Simulation summary

Q: What does r2SCAN give for As2HgO6 in #162?
A: The magnetic moment is 0.0 μB per atom.

Task: estimate the PBE result for PRuTh in #194.
Answer: magnetic moment 0.0 μB per atom

Task: estimate the r2SCAN result for Co2GeNiTa2 in #63.
Answer: magnetic moment 0.0 μB per atom

Task: estimate the r2SCAN+rVV10 result for BiGeY in #63.
Answer: magnetic moment 0.0 μB per atom

Q: What does r2SCAN+rVV10 give for CaNiOsSi2 in #119?
A: The magnetic moment is 0.0 μB per atom.

Q: What does r2SCAN give for IrNaS2 in #164?
A: The magnetic moment is 0.0 μB per atom.

Task: estimate the r2SCAN result for Ge3HfNi2Sc2 in #63.
Answer: magnetic moment 0.0 μB per atom

Q: What does PBEsol give for HPd3Y in #194?
A: The magnetic moment is 0.0 μB per atom.

Task: estimate the r2SCAN result for Al2La5Th in #38.
Answer: magnetic moment 0.0 μB per atom

Task: estimate the r2SCAN+rVV10 result for TiOF in P4/mmm (remark: the magnetic order is undecided).
Answer: magnetic moment 0.0 μB per atom

Task: estimate the r2SCAN result for As3SiTi2 in #115.
Answer: magnetic moment 0.0 μB per atom

Q: What does optB86b-vdW give for PbInAlSe3 in P3m1?
A: The magnetic moment is 0.0 μB per atom.

Q: What does r2SCAN give for InSeTh in #129?
A: The magnetic moment is 0.0 μB per atom.

Task: estimate the r2SCAN+rVV10 result for BeNa2SiTe4 in #121.
Answer: magnetic moment 0.0 μB per atom

Task: estimate the r2SCAN result for AgCuS3Sn in #9.
Answer: magnetic moment 0.0 μB per atom

Task: estimate the r2SCAN+rVV10 result for Zn(CN)(NH2) in Pmc21.
Answer: magnetic moment 0.0 μB per atom